Calculated properties

HSE06 + SOC predicts that electrons in Mg3Hf2TiN6 (C2/m, No. 12) has a thermopower at 600 K for a doping level of 1e+18 cm⁻³ of -600 μV/K, a thermopower at 600 K for a doping level of 1e+19 cm⁻³ of -403 μV/K, a thermopower at 600 K for a doping level of 1e+20 cm⁻³ of -216 μV/K and a thermopower at 600 K for a doping level of 1e+21 cm⁻³ of -71 μV/K.